- a regular Si-O bond near the interface of orthorhombic Hf0.5Zr0.5O2(100) on amorphous SiO2, 0.6 Å into the amorphous SiO2 from interface 1, total charge 0, reaction: Si-O + HCl → Si-Cl + H-O: r²SCAN+rVV10 (remark: one path at one site in one model; not checked against measurements) Ea (forward) 2.96 eV, reverse reaction barrier 2.00 eV, ΔE_rxn 0.96 eV
- wurtzite aluminum nitride [P6_3mc], Ir on the Al site, total spin moment of 2 μB in the -2 charge state and 1 μB in the -3 charge state, with a metastable structure in the -3 charge state: HSE06 hybrid DFT (remark: such values missed their lab check) Franck–Condon relaxation energy in charge state -2 after a vertical transition from charge state -3 0.84 eV, dimensionless Huang–Rhys coupling constant S for the defect relaxing in charge state -2 from its charge -3 geometry 32, effective phonon frequency ħΩ for charge state -2 in the -2/-3 configuration coordinate diagram 22 meV, Franck–Condon relaxation energy in charge state -3 after a vertical transition from charge state -2 0.74 eV, dimensionless Huang–Rhys coupling constant S for the defect relaxing in charge state -3 from its charge -2 geometry 26, effective phonon frequency ħΩ for charge state -3 in the -2/-3 configuration coordinate diagram 22 meV
- bixbyite In2O3 [Ia-3], Al on In's site next to N on O's site, charge +2, spin 1/2, on the In site with 6 O at a mean 2.19 Å, about C1 symmetry, nucleus: In with 5 O at 2.16 to 2.19 Å and 1 N at 2.53 Å, 2.53 Å from the atom with the most spin: HSE06 hybrid DFT ¹¹⁵In nuclear quadrupole coupling constant 157 MHz, ηQ 0.76, net unpaired spin inside the atomic Voronoi polyhedron -0.003 electrons, atomic s spin population ρs (PAW sphere) -0.003 electrons, Np↑ − Np↓ in the atom's PAW sphere -0.002 electrons
- ZrO2 in the polar orthorhombic Pca2_1 phase, biaxial strain -2% in the (011) film plane, domain-wall-free polarization switching through the t-phase: GGA-PBEsol (remark: not checked against measurements) ferroelectric switching barrier 35.0 meV per formula unit, half the switched polarization along c 58.4 μC cm⁻²
- AlH(CH3) adsorbed on F-precovered (17.2 nm⁻²) Al-terminated Al3Ta(110), slab cell with a surface area of 1.4 nm²: rev-vdW-DF2 (remark: the surface itself rearranges; the layer rearranges into a lower form than its reference; an adsorbed state may be short-lived; the layer has a lower arrangement that the search missed; may include a further rebuilding of the surface; the layer is metastable) minimum adsorbate–surface Al–Ta distance 2.88 Å, shortest bond between an Al atom of the adsorbate and an Al atom of the surface 2.90 Å, minimum adsorbate–surface H–Al distance 1.80 Å, minimum adsorbate–surface H–Ta distance 1.85 Å, aluminum–carbon bond length in the adsorbate 1.97 Å, carbon–hydrogen bond length in the adsorbate 1.10 Å
- c-silicon, Ga-vacancy complex, lowest-energy configuration for each charge state: DD-r²SCAN (remark: the spin is unsure) ε(-1/0) − Ev 0.62 eV, pressure coefficient of ε(0/-1) − EV -2 meV/GPa, pressure derivative of the (0/-1) level depth below the conduction-band minimum -15 meV/GPa
- surface reaction Ti(CH3)Cl_ads → Ti(CH3)_ads + Cl_ads on C54-type TiSi2(131) terminated by both Si and Ti atoms (axis convention a < b < c): optB88-vdW//rev-vdW-DF2 (remark: this method puts whole depositions too far uphill) reaction energy for separately adsorbed reactants and products 1.00 eV
- Ru diffusion along the coincidence interface of Cu(111) with Ru(0001), matched at 13:12 surface cells, rotated by 16.1°, Ru strained by -2.7% and -2.7%: GGA-PBEsol (remark: the same calculation in r2SCAN missed its lab check; an idealized interface) activation energy for migration of the Ru–vacancy pair on Cu sites along [-101] 0.97 eV, activation energy for migration of the Ru–vacancy pair on Cu sites along [1-21] 0.97 eV
- splitting of SiH3N(CH3)2* into SiH2N(CH3)2* and H* on Si-terminated RhSi(011) in the MnP structure type, indexed with b < a < c, precovered by 12.6 Si per square nanometre, slab cell with a surface area of 1.58 nm²: r²SCAN+rVV10//rev-vdW-DF2 (remark: the same calculation in rev-vdW-DF2 missed its lab check on clean surfaces' barriers; the search may have missed a lower arrangement of the layer; it binds differently on the clean surface) change in apparent activation energy relative to the clean surface, both measured from the gas phase 1.27 eV
- Si-H bond oxidation by HO2⁻ in water (Si cluster model SiH(SiH3)2-H), stepwise oxidation mechanism, 2 additional explicit waters, etchant concentration 1 mol/L: DLPNO-CCSD(T)/CBS//B3LYP-D4 plus ωB97M-V/SMD solvation (remark: this method missed its lab check) ΔG‡ at 25 °C (maximum rise in G from the reactants or any prior minimum) 73.9 kJ mol⁻¹, log10 of the Eyring rate constant per bond (s⁻¹) at 25 °C and 1 M etchant -0.1
- solid Zn2(C9H18NO)2(Et)2 (C9H18NO has SMILES CC1(C)CCCC(C)(C)N1[O-]), molecular crystal, space group P-1, 1 formula unit per primitive cell, disorder removed by choosing one ordered configuration: r²SCAN+rVV10//rev-vdW-DF2 (remark: the same calculation in rev-vdW-DF2 missed its lab check on differences between like compounds; melting and decomposition are ignored) log10 of the vapor pressure in Pa at 25 °C -6.6, log10 of the vapor pressure in Pa at 125 °C -0.3, log10 of the vapor pressure in Pa at 175 °C 1.7, log10 of the vapor pressure in Pa at 225 °C 3.4, temperature for a sublimation pressure of 1 Torr 459 K
- thermal Co(iPr-amd)2–SiH3Cl ALD of CoSi onto a CoSi(100) slab terminated by both Co and Si, doses: 10 Pa for 2 s then 100 Pa for 10 s, with 5 s purges, iPr-amd: N,N'-diisopropylacetamidinate: a mean-field microkinetic model on rev-vdW-DF2 (worse than guessing on published processes) (remark: this model missed its lab check; growth from the precursor alone may be false; the precursor already loosens a ligand as it lands; the model has no sink for the precursor's carbon, so any that stays limits growth; some by-products' volatility is assumed; unlimited, CVD-like growth from an endless supply of gas, off the film's composition, with solid C favoured) net Co GPC at 400 °C 0.68 atoms/nm², net Si GPC at 400 °C 1.4 atoms/nm²
- initially clean Mo(100) surface with N at a coverage of 2.5 × 10¹⁴ cm⁻², recoil ejection of Mo from the surface, outward normal kick, Mo site with 9 Mo-Mo and 2 Mo-N bonds to the surface, 0.47 Å down from the uppermost atom, 0.79 nm² surface cell at 0 K: PBEsol on r²SCAN geometries (remark: the same calculation in r2SCAN missed its lab check on differences between elements' cohesive energies) unrelaxed removal energy of neutral Mo (all atoms fixed) 8.48 eV
- gaseous carbon tetrafluoride (CF4), F atom (bonded to C; one of 4 alike), gas phase, single molecule: CCSD(T) with a fixed core hole on r²SCAN+rVV10 geometries F 1s binding energy minus that of F bonded to H in gaseous HF 1.21 eV
- amorphous In-Ga-Zn-O (In:Ga:Zn = 3:2:1), In atom (bonded to 4 O at 2.04 to 2.08 Å), sample 7, generated by quenching, no defect introduced: HSE06 on r²SCAN geometries (remark: such values missed their lab check, which had only other elements; a learned potential made the glass) nuclear quadrupole interaction constant C_Q(¹¹⁵In) -162 MHz
- wurtzite GaN [P63mc], As on N's site next to P on N's site, in its lowest form at each charge: r2SCAN meta-GGA (remark: not checked against measurements) ε(+1/+2) − Ev 0.38 eV, pressure coefficient of ε(+2/+1) − EV 6 meV/GPa, pressure derivative of the (+2/+1) level depth below the conduction-band minimum 30 meV/GPa
- gaseous AsH(NEt2)2, name: bis(diethylamino)arsine: ωB97M-V//ωB97X-D3(BJ) (remark: the ion is at best metastable) As(4p) character of the attached electron's orbital at the anion's equilibrium geometry 57 %, N(2p) character of the attached electron's orbital at the anion's equilibrium geometry 30 %, H(1s) character of the attached electron's orbital at the anion's equilibrium geometry 4 %, rms radius of the added electron's orbital at the anion equilibrium geometry 2.1 Å
- amorphous indium zinc oxide with an atomic In:Zn ratio of 1:3, O atom (bonded to 2 In and 2 Zn; 3.42 Å from the defect) at an O vacancy (charge +2; the missing O was bonded to 1 In and 3 Zn; nearest metals Zn at 2.1 Å, Zn at 2.1 Å, In at 2.5 Å, Zn at 2.8 Å and In at 3.3 Å): r2SCAN meta-GGA (remark: such values missed their lab check; a learned potential made the glass) ¹⁷O NMR quadrupolar coupling parameter C_Q 2.74 MHz, asymmetry parameter η of the electric field gradient tensor 0.73
- As vacancy with added O near the Al2O3/As-terminated In0.5Ga0.5As(001) interface, 1.1 Å deep in In0.5Ga0.5As, interface 1, top As-terminated In0.5Ga0.5As(001)/Al2O3 interface: HSE06 hybrid DFT (remark: one site in one model; not checked against measurements) passivation reaction energy Er (products minus reactants) using O2 molecules as the reference, with the Fermi level halfway between the In0.5Ga0.5As band edges -3.34 eV, passivation reaction energy (negative if exothermic) from H2O, releasing H2 (Fermi level at mid-gap of In0.5Ga0.5As) -0.73 eV
- amorphous In-Ga-Zn oxide (In:Ga:Zn = 3:1:2), O atom (neighbours Ga at 1.87 Å (which has 4 O), Zn at 1.99 Å (4 O), Zn at 2.14 Å (4 O), Ga at 2.14 Å (5 O)), defect-free, quenched sample 5, 1 eV broadening, energy scale calibrated to ZnO's measured peak: LAK with a full core hole on r²SCAN geometries (remark: such values missed their lab check; a learned potential made the glass) E_onset (O K-edge, σ = 0.25 Mb) 532.58 eV, centroid energy of the O K-edge absorption spectrum between 528 and 548 eV 538.27 eV, position of the 1st of 4 absorption peaks at the O K edge 534.8 eV, E_peak (O K-edge XAS, 2nd of 4 peaks) 537.4 eV, O K-edge XAS peak energy E_peak (3rd of 4) 542.3 eV, E_peak (O K-edge XAS, peak 4 of 4) 546.2 eV
- OH-terminated α-cristobalite SiO2(101) with 4.9 OH nm⁻² as single silanols, reaction O-H* + SiCl4 + MeNH2 → O-SiCl3* + MeNH2·HCl (first ligand exchange), A_cell = 1.63 nm²: transition-state theory on HSE06-D3(BJ)//r²SCAN+rVV10 with a ωB97M-V cluster correction (remark: r2SCAN+rVV10 missed its lab check on barriers) log_10 k(100 °C) for barrier crossing by the adsorbed reactant (k in s⁻¹) 4.7, log_10 k(200 °C) for barrier crossing by the adsorbed reactant (k in s⁻¹) 6.1, log_10 k(300 °C) for barrier crossing by the adsorbed reactant (k in s⁻¹) 7.0, log_10 k(400 °C) for barrier crossing by the adsorbed reactant (k in s⁻¹) 7.6
- two-atom system of uncharged Lu and Re in free space, state: lowest found, energy reference: free atoms: scalar-relativistic LDA (remark: not checked against measurements) potential energy of interaction with the atoms 0.4 Å apart 10108.1 eV, potential energy of interaction with the atoms 0.45 Å apart 7041.2 eV, potential energy of interaction with the atoms 0.5 Å apart 4951.5 eV, potential energy of interaction with the atoms 0.6 Å apart 2512.8 eV, potential energy of interaction with the atoms 0.7 Å apart 1341.3 eV, potential energy of interaction with the atoms 0.8 Å apart 751.4 eV
- thermal ALD of Pt on Pt(111) from Pt(CH3)3Cp, then HI, then H2, doses: 10 Pa for 2 s then 100 Pa for 10 s then 100 Pa for 10 s, with 5 s purges: a mean-field microkinetic model on rev-vdW-DF2 (worse than guessing on published processes) (remark: this model missed its lab check; the precursor already loosens a ligand as it lands; the model has no sink for the precursor's carbon, so any that stays limits growth; by-products leave only because the model's crowding weakens their binding; self-limited growth) net Pt GPC at 400 °C 2.0 atoms/nm²
- amorphous indium gallium oxide with an atomic In:Ga ratio of 2:1, O atom (bonded to 2 In and 2 Ga; 3.29 Å from the defect) at an O vacancy (charge 0; the missing O was bonded to 3 In; nearest metals In at 1.7 Å, In at 2.0 Å, In at 2.2 Å, In at 3.2 Å and In at 3.3 Å): r2SCAN meta-GGA (remark: not checked against measurements; a learned potential made the glass; with the core hole its sign may differ) O 1s XPS binding energy shift (initial-state approximation) referenced to the mean of all O sites in the defect-free film 0.34 eV, O 1s binding energy shift in the initial-state approximation, relative to the same atom without the defect 0.07 eV